We ran r2SCAN+U on Fe3O2(O2)3 [R-3m] and found that its mean Bader charge (Fe) is 1.90 e and its mean Bader charge (O) is -0.71 e.
When CoCuO6Te [No. 7] is calculated with r2SCAN+U, the elastic constant (C46) is -0.9 GPa.
When the yttrium nickel arsenide Y2NiAs2 [No. 194] is calculated with r²SCAN, the band centre from the Fermi level (filled shells, As 4p) is -3.22 eV.
We ran r²SCAN on CoZr3S6 [R-3] and found that its volume is 19.8 Å³/atom.
When FeTe2O5Cl [P21/c] is calculated with r2SCAN+U+rVV10, the energy above hull is 5 meV/atom, the density is 4.93 g/cm³ and the formation energy with spin-orbit coupling is -1.253 eV/atom.
When the Ca-Rh compound Ca3Rh [No. 176] is calculated with r²SCAN, the volume is 30.1 Å³/atom.
When the Rh-Ir-Al compound RhIrAl2 [No. 123] is calculated with r²SCAN, the nearest neighbours (Ir–Al) is 2.59 Å and the nearest neighbours (Rh–Al) is 2.59 Å.
We ran r2SCAN shifted to the HSE06 gap on Mg2SnGeN4 [Pmn21] and found that its refractive index at long wavelengths is 2.19, its electronic permittivity is 4.81, its refractive index at 589 nm is 2.29, its birefringence at long wavelengths is 0.056, its birefringence at 589 nm is 0.078 and its onset of direct absorption at 1 per μm is 2.79 eV.
We ran r²SCAN on MgCN2 (magnesium carbodiimide) [No. 122] and found that its mean Bader basin volume (Mg) is 5.5 Å³, its mean Bader basin volume (C) is 7.0 Å³ and its mean Bader basin volume (N) is 21.2 Å³.
When (NO2)IrF6 [Cmmm] is calculated with HSE, the calculated least direct gap is 2.08 eV.
When double perovskite La2LiNbO6 is calculated with r²SCAN, the electrons per atom (filled shells, La 5d) is 1.1, the band centre from the valence band top (filled shells, La 5d) is -2.23 eV, the electrons per atom (filled shells, La 4f) is 0.2, the band centre from the valence band top (filled shells, La 4f) is -1.26 eV, the electrons per atom (filled shells, Nb 4d) is 2.5 and the band centre from the valence band top (filled shells, Nb 4d) is -3.18 eV.
We ran r2SCAN+rVV10 on the silver bismuth copper selenide AgBi2CuSe4 [No. 31] and found that its band centre from the valence band top (filled shells, Cu 3d) is -1.92 eV, its electrons per atom (filled shells, Se 4p) is 4.6 and its band centre from the valence band top (filled shells, Se 4p) is -3.15 eV.